compound & space group & method & result & lab value \\
\hline
YBiTe3 & P21/m, no. 11 & r2SCAN+D4 & theoretical density 6.35 g/cc; formation energy ΔEcp relative to the most competing phases 30 meV atom⁻¹ & YBiTe3 (Bi2Te2S type, R-3m): density = 6.78 g/cm³ (directly measured density) \\
SrPtSn & Pnma & r2SCAN & theoretical density 9.11 g/cc; formation energy ΔEcp relative to the most competing phases -36 meV atom⁻¹; E_coh per atom 4.51 eV/atom; electronic DOS g(EF) 0.39 per eV per atom & - \\
CaIn2Se4 & R-3m, no. 166 & r2SCAN+rVV10 & theoretical density 4.77 g/cc; formation energy ΔEcp relative to the most competing phases 34 meV atom⁻¹; E_coh per atom 3.73 eV/atom & - \\
CaMgTi2O6 & P42/nmc, no. 137 & r2SCAN & theoretical density 4.05 g/cc; formation energy ΔEcp relative to the most competing phases 35 meV atom⁻¹; E_coh per atom 6.33 eV/atom & - \\
gamma-Sr2GeSe4 & - & r2SCAN & theoretical density 4.54 g/cc; formation energy ΔEcp relative to the most competing phases -16 meV atom⁻¹; E_coh per atom 4.02 eV/atom & density = 4.66 g/cm³ (orthorhombic, calculated from lattice parameters) \\
Sb4Te2S & R-3m, no. 166 & r2SCAN+rVV10 & theoretical density 6.04 g/cc; formation energy ΔEcp relative to the most competing phases 15 meV atom⁻¹; E_coh per atom 2.88 eV/atom; electronic DOS g(EF) 0.01 per eV per atom & - \\
magnesium bismuthate & P42/mnm, no. 136 & r2SCAN+rVV10 & theoretical density 7.88 g/cc; formation energy ΔEcp relative to the most competing phases 13 meV atom⁻¹; E_coh per atom 4.12 eV/atom & - \\
LaIrGe & I41md, no. 109 & r2SCAN & theoretical density 9.85 g/cc; formation energy ΔEcp relative to the most competing phases 6 meV atom⁻¹; E_coh per atom 5.92 eV/atom; electronic DOS g(EF) 0.38 per eV per atom & - \\
Cr8Hf7ZrF48 & I4/mmm, no. 139 & r2SCAN+U & theoretical density 4.00 g/cc; formation energy ΔEcp relative to the most competing phases 34 meV atom⁻¹ & - \\
face-centered cubic neodymium & - & r2SCAN & theoretical density 6.74 g/cc; electronic DOS g(EF) 1.299 per eV per atom & Nd (hex, P63/mmc): density = 7 g/cm³ \\
Sc5Rh2 & P63/mmc & r2SCAN & theoretical density 5.09 g/cc; formation energy ΔEcp relative to the most competing phases 35 meV atom⁻¹; E_coh per atom 5.04 eV/atom; electronic DOS g(EF) 1.10 per eV per atom & - \\
Cu2InGaTe4 & I-4 & r2SCAN+rVV10 & theoretical density 6.02 g/cc; formation energy ΔEcp relative to the most competing phases 4 meV atom⁻¹; E_coh per atom 3.32 eV/atom & - \\
Ag8Hg16In7NbSe32 & P1, no. 1 & r2SCAN+rVV10 & theoretical density 6.93 g/cc; formation energy ΔEcp relative to the most competing phases 59 meV atom⁻¹; E_coh per atom 2.66 eV/atom; electronic DOS g(EF) 0.07 per eV per atom & - \\
half-Heusler NbCoSb & F-43m & r2SCAN & theoretical density 8.64 g/cc; formation energy ΔEcp relative to the most competing phases 159 meV atom⁻¹; E_coh per atom 4.76 eV/atom; electronic DOS g(EF) 1.14 per eV per atom & density = 8.866 g/cm³ (half-Heusler, polycrystal, from lattice constant, hot pressed at 1100 C, X-ray density) \\
Ag7Al2 & P-3m1, no. 164 & r2SCAN & theoretical density 8.90 g/cc; formation energy ΔEcp relative to the most competing phases 53 meV atom⁻¹; E_coh per atom 3.04 eV/atom; electronic DOS g(EF) 0.27 per eV per atom & - \\
uzonite (tetraarsenic pentasulfide) & - & r2SCAN+D4 & theoretical density 3.32 g/cc; formation energy ΔEcp relative to the most competing phases 7 meV atom⁻¹ & density = 3.385 g/cm³ (uzonite) \\